Simulation summary

AlZnBS₄ in I4̄; derived from r²SCAN and from AFQMC on cohesion (with the RPA's size correction); cohesive energy by AFQMC per volume: 0.226 eV/Å³
BeZnSi2P4 in I-42m; derived from r²SCAN and from AFQMC on cohesion (with the RPA's size correction); cohesive energy by AFQMC per volume: 0.2244 eV/Å³
GaAl2N3 in Cmc21; derived from r²SCAN and from AFQMC on cohesion (with the RPA's size correction); cohesive energy by AFQMC per volume: 0.5066 eV/Å³